Li2ZnSiS4 in I-4, (100) surface, 13.8 Å film; DFT (PBEsol); electron affinity 3.5 eV
A15 SnMo3, point defect La_Mo, 8.33% La-doped; hybrid DFT (HSE06); density of states within about 0.4 eV of the Fermi level 0.440 states/eV per atom
hexagonal CuPtNb in P-6m2, hexagonal; r²SCAN+SOC; density of states within about 0.2 eV of the Fermi level 0.630 states/eV per atom; mean Fermi velocity 5.194 10⁵ m/s
1T-TiSe2, point defect Au_Ti, site fraction 1/9; vdW-DF3-opt1; density of states within about 0.4 eV of the Fermi level 0.437 states/eV per atom
orthorhombic CoAsO4 in Imma, orthorhombic; HSE12; calculated smallest direct gap 5.352 eV
hexagonal AlCuMg2 in P63/mmc, hexagonal, (0001) slab, 12.6 Å thin film; HSEsol (remark: doubtful); work function 2.8 eV
tetragonal Ag3Pt in I4/mmm, tetragonal, (100) slab, 8.1 Å thin film; WC (remark: doubtful: it includes the strain energy of another functional's geometry); surface energy 1.4 J/m²
NbPdGe in P-62m, neutral Ge-on-Pd antisite, 27-atom cell, from the pure elements; SevenNet-l3i5 (machine-learned potential); formation energy 1.2 eV